[DFT (r2SCAN)] NiPt3Fe2(110) surface (space group P4/mmm, #123), 3.8 Å film: D(E) averaged from about 0.2 eV below to about 0.2 eV above E_F = 0.897 states/eV per atom, spin polarization near the Fermi level = -68.99 %, maximum local spin moment = 3.505 μ_B